crystal & space group & case & method & remark & result \\
\hline
Y$_3$AgIn$_3$Ge$_2$ & P31m, #157 & neutral vacancy on the In sublattice, 27-atom supercell, elemental reference states & GGA-PBEsol & - & defect formation energy 1.0 eV \\
Ti$_4$Ni$_2$O & Fd$\bar{3}$m, #227 & Sn at the Ti position (16-fold site), substitution level 1/16 & HSE06 hybrid DFT & - & mean density of states in a window of roughly ±0.4 eV centred on E$_F$ 0.305 states/eV per atom; electron spin polarization in an energy window around E$_F$ 23.10 %; total magnetic moment per cell 12.76 Bohr magnetons; max. atomic spin moment m$_s$ 0.620 Bohr magnetons \\
WMn$_2$Si & Fm$\bar{3}$m, #225 & - & r2SCAN meta-GGA & - & calculated E$_{gap}$ 0.0 eV \\
PtCoAl$_3$ & P2$_1$/m, #11 & - & r2SCAN meta-GGA & - & calculated E$_{gap}$ 0.0 eV \\
Sr$_{10}$Bi$_4$O$_3$ & I4/mmm, #139 & neutral vacancy on the Sr sublattice (site 2 of 4), 34 atoms per supercell & optB88-vdW & doubtful & mean density of states in a window of roughly ±0.4 eV centred on E$_F$ 0.312 states/eV per atom \\
Ga4Al2AsSb5 & C2 & (100) surface, 12.8 Å film & HSE12s & - & calculated E$_{gap}$ 1.1 eV \\
(001)-oriented Co$_8$In surface & I4/mmm, #139 & 3.6 Å thick film & r2SCAN meta-GGA & - & net spin moment 1.7 μB per atom \\
MgSc$_2$Zn & P4mm, #99 & Ga at the Zn position, substitution level 1/8 & HISS & - & mean density of states in a window of roughly ±0.4 eV centred on E$_F$ 0.556 states/eV per atom \\
K$_2$Po & Fm$\bar{3}$m, #225 & neutral vacancy on the Po sublattice, polonium-rich, 24 atoms/cell & DFT-LDA & doubtful: it includes the strain energy of another functional's geometry & defect formation energy 4.0 eV \\
AgCuCdSiSe$_4$ & I$\bar{4}$, #82 & Bi at the Cd position, substitution level 1/4 & r2SCAN+rVV10 & - & calculated largest spacing between adjacent energy levels near the Fermi level 0.254 eV; calculated energy gap between occupied and unoccupied states 0.000 eV \\
MoRu$_4$Ni$_3$ & Pmm2, #25 & Co at the Ru position (next to 4 Mo, 4 Ni and 4 Ru), substitution level 1/16 & HSE06 hybrid DFT & - & mean density of states in a window of roughly ±0.4 eV centred on E$_F$ 0.743 states/eV per atom \\
Ge$_3$Si & Pmc2$_1$, #26 & neutral antisite Si on the Ge sublattice (site 3 of 3), 32 atoms per supercell & r2SCAN meta-GGA & - & avg. 1NN radial relaxation around the defect (+ outward, − inward) -0.039 Å; max. displacement of host atoms 0.039 Å \\
Be$_2$Ag$_4$SiGeTe$_8$ & Amm2, #38 & - & PET-OMat-S (machine-learned potential) & - & formation energy -0.1 eV atom⁻¹ \\
(0001)-oriented AcAt$_3$ surface & P6$_3$/m, #176 & 9.8 Å thick film & r2SCAN meta-GGA & - & surface energy per unit area 0.2 J m-2 \\
(010)-oriented TeSO$_4$ surface & Ima2, #46 & 12.3 Å thick film & HSE06 hybrid DFT & - & calculated E$_{gap}$ 4.2 eV \\
Ta2NiPd11Al2 & I4/mmm & - & r2SCAN meta-GGA & - & density ρ 11.66 g/cm³; nearest-neighbor distance averaged over all atoms 2.718 Å; lattice constant a 5.494 Å; c-axis length 15.53 Å; average bond length from Pd to its 12 closest atoms 2.749 Å; average bond length from Ni to its 12 closest atoms 2.718 Å \\
Sn$_3$PtS$_8$ & P$\bar{3}$m1, #164 & - & r2SCAN+D3(BJ)-ATM+SOC & - & hole effective mass m$_h$* harmonically averaged over directions 0.673 m₀; ΔH$_{mix}$ relative to SnS$_2$ (P$\bar{3}$m1) and PtS$_2$ (P$\bar{3}$m1) -14.54 meV atom⁻¹ \\
(10$\bar{1}$0)-oriented BaTiBi$_3$ surface & P6$_3$/mmc, #194 & 6.5 Å thick film & BEEF-vdW & - & E$_{vac}$ − E$_F$ 4.0 eV \\
InGaS$_3$ & P6$_1$, #169 & Zn at the Ga position, substitution level 1/6 & DFT-LDA & doubtful: it includes the strain energy of another functional's geometry & substitution energy 1.6 eV \\
Ti4Ir3 & P-1 & (001) surface, 11.7 Å film & HSE06 hybrid DFT & - & calculated E$_{gap}$ 0.0 eV \\
Sr$_2$OTe & Cmcm, #63 & - & HSE06 hybrid DFT & - & calculated largest spacing between adjacent energy levels near the Fermi level 2.290 eV; calculated energy gap between occupied and unoccupied states 2.290 eV \\
AgInP$_2$Se$_6$ & P$\bar{3}$1c, #163 & 2D form, 2 layers thick & rVV10 & - & hole effective mass m$_h$* harmonically averaged over directions 0.607 m₀ \\
Ru$_6$RhAl$_7$ & P4/mmm, #123 & - & r2SCAN meta-GGA & - & formation energy -0.8 eV atom⁻¹ \\
Sn3Ge4 & R-3m & As substituting for Ge (site 2 of 4), 1 in 24 & r2SCAN meta-GGA & - & mean density of states in a window of roughly ±0.4 eV centred on E$_F$ 0.129 states/eV per atom \\